DFT results

ωB97X-D3(BJ) run on gas-phase oxidative addition Ru(Me-amd)2(CO) + SiH2Cl2 → RuH(Me-amd)2(SiHCl2)(CO), Me-amd: N,N'-dimethylacetamidinate (remark: the bond is only partly broken in the product) finished: charge on the ruthenium centre in the product by Hirshfeld partitioning = 0.37 e